Calculated properties

Formula	Space group	Case	Method	Ionization potential (IP) [eV]
tetragonal MgO2Zn	P4/mmm	(110) surface, 12.6 Å slab	HSE06@PBE	5.81